Calculated properties

compound	symmetry	case	functional	remark	result
ZnO	P4/mmm, #123	(001) in-plane biaxial strain of -2.4%	rVV10	-	elastic strain energy 27.41 meV atom⁻¹; mean in-plane stress (negative in compression) -13.65 GPa
CdZn₃S₂Te₂	P4̄m2, #115	(001) in-plane biaxial strain of -0.8%	CHGNet 0.3.0 (machine-learned potential)	doubtful: it relaxed to a cell whose proportions differ from the given one's by over 8%	elastic strain energy 0.383 meV atom⁻¹; mean in-plane stress (negative in compression) -0.297 GPa
Li₈HfO₆	R3̄, #148	under biaxial strain of +3.6% in the (0001) plane, other dimensions fixed	PET-OMAD-S (machine-learned potential)	-	elastic strain energy 15.29 meV atom⁻¹; mean in-plane stress (negative in compression) 7.164 GPa
MgZn₅Se₆	P3m1, #156	under biaxial strain of +1.6% in the (101̄0) plane, other dimensions fixed	CHGNet 0.3.0 (machine-learned potential)	-	elastic strain energy 3.628 meV atom⁻¹; mean in-plane stress (negative in compression) 1.607 GPa
Na₂O	Fm3̄m, #225	applied [001]–[110] shear of +4.5%	LDA	-	elastic strain energy 2.526 meV atom⁻¹; stress in shear 1.352 GPa
TiSi₂NbC₄	P3m1, #156	(0001) in-plane biaxial strain of -0.8%	PET-OMAD-S (machine-learned potential)	-	elastic strain energy 1.776 meV atom⁻¹; mean in-plane stress (negative in compression) -2.994 GPa
WSiC₂	P3m1, #156	(0001) in-plane biaxial strain of +1%	PBEsol	-	elastic strain energy 3.160 meV atom⁻¹; mean in-plane stress (negative in compression) 4.261 GPa
TaWC₂	P4/mmm, #123	under biaxial strain of +2.4% in the (001) plane, other dimensions fixed	PBEsol	doubtful	elastic strain energy 33.04 meV atom⁻¹
In₂PSb	P3m1, #156	under biaxial strain of -3.6% in the (101̄0) plane, other dimensions fixed	SevenNet-0 (machine-learned potential)	-	elastic strain energy 23.97 meV atom⁻¹; mean in-plane stress (negative in compression) -3.755 GPa
GeSiO₄	P2₁/c, #14	-0.75% axial strain in the [001] direction	PET-OMAD-S (machine-learned potential)	-	elastic strain energy 0.480 meV atom⁻¹; uniaxial stress (+ tensile, − compressive) -2.414 GPa
Cd6S3SeTe2	P3m1	+1.5% uniaxial strain along [11-20]	Stillinger-Weber (force field)	-	elastic strain energy 1.366 meV atom⁻¹; uniaxial stress (+ tensile, − compressive) 1.062 GPa
Ba₂ZrSnO₆	P4/mmm, #123	(110) in-plane biaxial strain of +2.4%	MACE-MPA-0+D3(BJ) (machine-learned potential)	-	elastic strain energy 14.86 meV atom⁻¹; mean in-plane stress (negative in compression) 6.375 GPa
InSb-I	-	(001) in-plane biaxial strain of +3%	LDA	-	elastic strain energy 10.63 meV atom⁻¹; mean in-plane stress (negative in compression) 1.680 GPa
NaBiS₂	R3̄m, #166	+3% axial strain in the [112̄0] direction	r2SCAN	-	elastic strain energy 5.077 meV atom⁻¹; uniaxial stress (+ tensile, − compressive) 2.259 GPa
PbNbO₃	Pm3̄m, #221	(001) in-plane biaxial strain of -1.2%	PET-OMAD-S (machine-learned potential)	-	elastic strain energy 4.475 meV atom⁻¹; mean in-plane stress (negative in compression) -4.628 GPa
InGaAl₂N₄	P3m1, #156	uniaxially strained by +1% along [11̄00], zero transverse strain	PET-OMAD-S (machine-learned potential)	-	elastic strain energy 1.051 meV atom⁻¹; uniaxial stress (+ tensile, − compressive) 2.849 GPa
PbSi₇C₈	R3m, #160	(0001) in-plane biaxial strain of +1%	PET-OMat-S (machine-learned potential)	-	elastic strain energy 3.176 meV atom⁻¹; mean in-plane stress (negative in compression) 4.424 GPa
SnSiO4	Pmn21	-2.4% biaxial strain in the (001) plane	rigid-ion Morse (force field)	-	elastic strain energy 14.97 meV atom⁻¹; mean in-plane stress (negative in compression) -10.10 GPa
SiGe	Pm, #6	+0.8% axial strain in the [010] direction	PBE	-	elastic strain energy 0.551 meV atom⁻¹; uniaxial stress (+ tensile, − compressive) 1.085 GPa
ZrPtSi	F4̄3m, #216	(001) in-plane biaxial strain of -0.5%	LDA	-	elastic strain energy 0.706 meV atom⁻¹; mean in-plane stress (negative in compression) -1.170 GPa
Sr₂TiSnO₆	I4/m, #87	uniaxially strained by +1.6% along [001], zero transverse strain	PBEsol	-	elastic strain energy 2.762 meV atom⁻¹; uniaxial stress (+ tensile, − compressive) 4.704 GPa
Fe₂CoNi	P2/m, #10	+2% axial strain in the [010] direction	PET-OMat-S (machine-learned potential)	-	elastic strain energy 2.306 meV atom⁻¹; uniaxial stress (+ tensile, − compressive) 3.376 GPa
Ag₅Pb₂O₆	P3̄1m, #162	(112̄0) in-plane biaxial strain of -0.5%	PET-OMat-S (machine-learned potential)	-	elastic strain energy 0.312 meV atom⁻¹; mean in-plane stress (negative in compression) -0.637 GPa
InAlP₂	P4̄m2, #115	(001) in-plane biaxial strain of -0.8%	GFN1-xTB (tight binding)	-	elastic strain energy 0.836 meV atom⁻¹; mean in-plane stress (negative in compression) -0.707 GPa